Compound  Symmetry  System  Method  Remark  Result
monoclinic HfO2  P2_1/c  In-Al pair (In_Hf–Al_Hf)  r2SCAN  -  binding energy of the complex (isolated defects minus complex) for Al_Hf^-1 + In_Hf^-1 → (Al_Hf–In_Hf)^-2 0.02 eV
alpha-quartz SiO2  -  Zr-C pair (Zr_Si–C_O)  PBE0  the host may rearrange around C_O–Zr_Si(+1)  binding energy of the complex (isolated defects minus complex) for C_O^+1 + Zr_Si^0 → (C_O–Zr_Si)^+1 1.01 eV
α-Al2O3  R-3c  vacancy-N pair (Va_Al–N_O)  PBE0  N_O–v_Al(+2) can rearrange into a lower defect; N_O–v_Al can rearrange into a lower defect; v_Al can rearrange into a lower defect  binding energy of the complex (isolated defects minus complex) for N_O^+2 + Va_Al^0 → (N_O–Va_Al)^+2 5.62 eV
monoclinic ZrO2  -  Sc-Mg pair (Sc_Zr–Mg_Zr)  HSE06  -  binding energy of the complex (isolated defects minus complex) for Mg_Zr^0 + Sc_Zr^-1 → (Mg_Zr–Sc_Zr)^-1 0.25 eV; binding energy of the complex (isolated defects minus complex) for Mg_Zr^-2 + Sc_Zr^-1 → (Mg_Zr–Sc_Zr)^-3 -0.30 eV